Computed values

Within r2SCAN+rVV10, a top Ti atom (originally bonded to 5 O) carrying 1 tfac (the surface has 1 H on its O atoms; tfac = trifluoroacetylacetonate) on bare anatase TiO₂(101) (1.55 nm² slab cell) is found to have a Bader charge of the Ti atom of 2.35 e, a total Bader charge of the ligands of -0.67 e, an outward displacement of the Ti atom of 0.07 Å, a length of the Ti atom's shortest bond to the surface of 1.86 Å and a number of the Ti atom's remaining bonds to the surface of 4.